r2SCAN predicts that a Zn atom (bonded to 4 O at 1.90 to 2.08 Å) in amorphous 5:1:6 indium-gallium-zinc oxide (pristine structure from quench run 7) (remark: such values missed their lab check; a learned potential made the glass) has a ⁶⁷Zn C_Q of -23.6 MHz and an EFG asymmetry parameter η of 0.58.

r²SCAN+rVV10//rev-vdW-DF2 gives the surface reaction CH3CH(CH3)OH* → CH3CH(CH3)O* + H* on the (110) face of molybdenum with 1.1 preadsorbed C6H5CH3 per nm² (simulation cell of 1.75 nm² in the surface plane) (remark: the same calculation in rev-vdW-DF2 missed its lab check on clean surfaces' barriers; the clean surface's cell may differ in width) a difference in gas-referenced transition-state energy between the covered and clean surfaces (covered − clean) of 0.10 eV.

DD-r²SCAN predicts that Ge on Al's site next to Y on Al's site in α-Al2O3 (space group R-3c) (in its lowest form at each charge) (remark: not checked against measurements) has a lowest eigenvalue of the elastic dipole tensor in charge state -1, with the Fermi level at the VBM (positive for lattice expansion) of 19.3 eV, a median eigenvalue of Pij for q = -1 and EF = Ev (positive = lattice expansion) of 53.0 eV and a P_max(q = -1, EF = E_VBM), largest eigenvalue of the elastic dipole tensor (positive = expansion) of 54.5 eV.

HSE06 predicts that the (Ge_Zr + Y_Zr) complex in monoclinic zirconium oxide (space group P2_1/c) (charge 0, spin 1/2, about C1 symmetry, nucleus: Zr with 7 O at 2.07 to 2.21 Å, 2.18 Å from the atom with the most spin) (remark: a lower, rearranged state exists; the isotropic part lacks core polarization) has an axial hyperfine parameter b of ⁹¹Zr (defined by A∥ = a + 2b) of 0.32 MHz.

r²SCAN on HSE06 geometries gives the (Al_Si + H_i) complex in zircon-type ZrSiO4 (charge -1, spin 1/2, about C1 symmetry, nucleus: Al with 4 O at 1.71 to 1.78 Å, part of the defect, 3.86 Å from the atom with the most spin) (remark: this charge is never the stable one) a ²⁷Al CQ of -11.4 MHz and a ∫(ρ↑ − ρ↓) dV over the atom's Voronoi cell of 0.001 electrons.

ωB97M-V/SMD//B3LYP-D4 gives OH⁻ attack on the Ge-Ge bond of GeH-Ge in water, at a corner site of a ten-atom Ge cluster capped with H that models a Ge(111) surface (3 extra explicit H2O, [etchant] = 1 M, direct route, no adduct) (remark: this method missed its lab check; ωB97M-V's barriers for Ge and SiGe are far above those from measured etch rates) a gas-phase electronic contribution to the activation free energy at 25 °C of -26.4 kJ/mol, a continuum solvation contribution to ΔG‡ at 25 °C of 98.4 kJ/mol, a ΔZPE‡ at 25 °C of -2.9 kJ/mol, a thermal enthalpy contribution to ΔG‡ at 25 °C of -1.2 kJ/mol and an entropy term (-TΔS) of the free energy barrier at 25 °C of 58.5 kJ/mol.

r²SCAN+rVV10 gives Ru(10-10) + 13.1 Br/nm² (adsorbed on the bare surface) (lateral cell area of 0.92 nm²) (remark: a rebuilt layer, which a real surface needn't reach; r2SCAN+rVV10's magnetism here may be an artefact) a number of back bonds broken in the simulation cell of 8.

HSE06 gives oxygen vacancy in amorphous mixed In–La oxide, metal ratio In:La = 5:1 (averaged over sites, Fermi level at EC, chemical potential from ½O2) (remark: a learned potential made the glass; not checked against measurements; some of its traps are shallow in r2SCAN, and may ionise in a larger cell; at some sites another trap is over 1 eV lower) an E_form, charge state 0 of 3.68 eV.

HSE06-D3//r²SCAN+rVV10 predicts that acetylacetone (enol) adsorbed on β-Si3N4(0001) with 6.0 Cl and 6.0 NH per nm² (non-dissociative adsorption, θ = 0.67 nm⁻²) (remark: not checked against measurements) has an adsorption energy (negative if bound) of -0.44 eV.

HSE06 on r²SCAN geometries predicts that an O atom (neighbours Ga at 1.85 Å (which has 4 O), Ga at 1.87 Å (4 O), In at 2.28 Å (6 O); 2.49 Å from the defect) at an O vacancy (charge 0; the missing O was bonded to 2 Ga and 1 Zn; nearest metals Ga at 1.6 Å, Zn at 1.7 Å, Ga at 2.2 Å, Ga at 2.6 Å and In at 3.3 Å) in amorphous 1:4:1 indium-gallium-zinc oxide (remark: such values missed their lab check; a learned potential made the glass; the sign means little, as η is near 1) has a ¹⁷O C_Q of 3.97 MHz and an EFG asymmetry parameter η of 0.86.

r2SCAN gives an H atom (neighbours Ga at 1.68 Å (which has 4 O), Ga at 1.93 Å (3 O); nearest O at 2.58 and 2.60 Å) at an O vacancy holding one H (charge 0; as H on metal; the missing O was bonded to 3 Ga; nearest metals Ga at 1.7 Å, Ga at 1.9 Å, Ga at 2.2 Å, Ga at 3.0 Å and Zn at 3.4 Å) in a-InGaZnO4 obtained at a quenching rate of 3 K ps⁻¹ (remark: a learned potential made the glass; this form is never the stable one in HSE06) a local s spin magnetization inside the PAW sphere of 0.043 electrons.

r2SCAN gives cubic BN (F-43m) containing 5.3×10²¹ cm⁻³ substitutional Be on B sites (6.25% site fraction) (without spin-orbit coupling, periodic arrangement of neutral dopant atoms, undoped bulk r2SCAN cell dimensions) (remark: the same calculation in HSE06 missed its lab check) a hole optical mass from rigid-band filling of the pure host to the same carrier concentration of 0.758 m_0 and an unscreened plasma energy of the undoped host in the rigid-band approximation at the same hole concentration of 3.11 eV.

ωB97M(2) with measured sublimation enthalpies predicts that the reaction Ir(acac)3(g) + 11 HCOOH(g) → Ir(s) + 2 CO2(g) + 24 CO(g) + 43/2 H2(g) (acac: acetylacetonate) (remark: the same calculation in ωB97M-V missed its lab check) has a reaction enthalpy ΔH at T = 298 K of 19.55 eV.

r²SCAN molecular dynamics gives the recoil ejection of O from the surface of rearranged form of fluorinated β-Ga2O3(010), with terminal F and bridging F (one trajectory, O atom with 3 O-Ga bonds to the surface, 1.75 Å down from the highest atom, given 10.05 eV at 25° from the outward surface normal, random unshadowed azimuth, cell area 1.37 nm², T = 0 K) an O rise (t = 5.84 fs) of 0.57 Å, an O rise (t = 11.61 fs) of 1.06 Å, an O rise (t = 19.47 fs) of 1.56 Å, an O rise (t = 30.79 fs) of 2.08 Å, an O rise (t = 42.23 fs) of 2.52 Å and an O rise (t = 58.51 fs) of 3.04 Å.

ωB97M-V/SMD//B3LYP-D4 with 12 explicit outer waters gives the ligand exchange [Hf(OH)4(H2O)2] + C4H6O4 → [Hf(C4H4O4)(OH)2(H2O)2] + 2 H2O in water (ligand, in any protonation state: succinate) (remark: not checked against measurements, and ωB97M-V/SMD's mean absolute error on binding constants is 2.5 log units) a log10 equilibrium constant (25 °C) of 5.9 and a ΔG° of reaction at 25 °C of -33.4 kJ/mol.

HSE06 predicts that Sn_Cd in CdTe (cadmium(II) telluride) (remark: spin-orbit coupling matters here, and is left out) has a double donor level (+1/+2) above Ev of 0.66 eV, a double donor level (+1/+2) below Ec of 0.92 eV, a donor level (0/+1) above Ev of 0.98 eV and a donor level (0/+1) below Ec of 0.60 eV. Experiment gives CdTe (F-43m) a defect level above the valence band of 0.8 eV (for Sn, deep donor, Sn2+/3+ level) and a defect level below the conduction band of 0.85 eV (for Sn, deep donor, Cd site).

r²SCAN+rVV10 predicts that the reaction Se-Se + CH3OH → Se-OCH3 + H-Se of one molecule with one Se-Se bond in a-GeSe2 (at one 2.36 Å bond picked for a low transition state, with the attacked Se bonded to 1 Ge and 1 Se, and the leaving Se to 1 Se and 1 Ge at an angle of 101° to the bond) (remark: a learned potential made the glass; a higher saddle may lie on the way) has a ZPE of the transition state minus that of the free gas and the empty glass of -0.10 eV.

rev-vdW-DF2//r²SCAN+rVV10 gives the etch step *WF5 + *F → WF6(g) (the W is an adatom, and takes F from the terrace) on F-covered W(110) (0.9 F atoms per nm² on the terrace) (lateral cell area of 1.13 nm²) (remark: not checked against measurements; a higher saddle may lie on the way; its electronic state is in doubt; the path was followed in a higher electronic state; the saddle may be that of another motion) an Ea,rev (from the adsorbed products) of 0.45 eV.

HSE06 predicts that O_i near the Al2O3/Al0.25Ga0.75N(0001) interface (5.9 Å into the Al0.25Ga0.75N from interface 1, the Ga face, (0001), of Al0.25Ga0.75N against Al2O3, bonded to 1 Al + 3 Ga at charge +2, bonded to 1 Al + 2 Ga at charge -2) (remark: one site in one model; its depth differs with its charge) has a net spin moment, q = -2 of 0.00 μB, a shortest interatomic distance from the O atom to a bonded neighbour, Al, charge state -2 of 1.771 Å and an IAO charge on the oxygen atom (q = -2) of -0.89 e.

PBEsol ΔSCF on r²SCAN geometries predicts that an added F atom (bonded to 5 Ti at 2.05 to 2.09 Å; 2.1 Å into the electrode from the electrode's outer plane) at F on C's site (2.1 Å into the electrode from the electrode's outer plane) in a stack of monoclinic HfO2(001) between Ti3AlC(001) electrodes (remark: atoms' shifts narrowly missed their lab check; one small model of the interface; includes a wider rearrangement of the stack; the stack's own moments are left out) has a F 1s core-electron binding energy (CEBE) from the Fermi level, with one-line calibration to experiment of 687.76 eV.

r2SCAN predicts that an O atom (bonded to 3 Ga; 2.80 Å from the defect) at an O vacancy with one H 3.6 Å away (charge -1; as H on metal; the missing O was bonded to 2 Ga and 1 Zn; the metals nearest to the vacant site are Ga at 1.5 Å, Ga at 1.6 Å, Zn at 2.1 Å, Ga at 3.2 Å and Ga at 3.2 Å) in amorphous Ga-Zn oxide (Ga:Zn = 2:1) (remark: not checked against measurements; a learned potential made the glass; metals trap two of the electrons; includes a lasting rearrangement of the glass; without the cell's charged background, about 0.2 eV higher per unit of positive charge; with the core hole its sign may differ) has an O 1s XPS binding energy shift (initial-state approximation) referenced to the mean of all O sites in the defect-free film of -0.15 eV and an initial-state O 1s core-level binding energy shift relative to the same atom in the defect-free structure of -0.14 eV.

r²SCAN+rVV10 gives the band of the O-H stretch of OH bonded to Hf and Si (one mode per cell) at the reacting site after the step Hf-O-H* + Ti(OMe)4 → Hf-O-Ti(OMe)3* + MeOH (earlier: HfCl4 binds at O-H and loses Cl as HCl, then H2O replaces the grafted group's Cl with OH, releasing HCl (three times)) on Q³ α-cristobalite SiO2(101) surface (4.9 SiOH nm⁻²) (lateral cell size 1.6 nm²) (remark: not checked against measurements; the product may have lower forms) an integrated IR absorption intensity per cell, polarised along the surface normal of 0.7 km/mol.

PBEsol (partly with r²SCAN force constants) + T-matrix and Boltzmann transport gives N_i in 4H-carborundum (space group P6_3mc) (4H phase, defects with charge -1, ignoring phonon scattering by free carriers, mean over crystal directions) (remark: the same calculation in r2SCAN missed its lab check on dopants that give free carriers; the defect's scattering is probably a little low; from a small supercell, whose images affect the defect strongly) a critical defect concentration for a 10% drop in κL at 300 K of 2.1e+18 per cm³ and a critical defect concentration for a 50% drop in κL at 300 K of 4.7e+19 per cm³.

r²SCAN on r²SCAN+rVV10 geometries gives a surface Ni atom (bonded to 4 Si, and to Cl and W of the adsorbate; 0.2 Å above the adsorbate-free surface's top heavy atom) beside intact adsorbed WCl5 on clean NiSi(010) slab (Miller indices referred to the Pnma cell with b shortest) (coverage = 0.89/nm2) (remark: the thin slab distorts; the surface is metastable, as it has a lower form; at best metastable, as a reacted form is lower) a Bader effective charge of nickel in the ground state of -0.29 e and a net Bader charge of the core-ionized nickel atom, core-hole charge included of 0.07 e.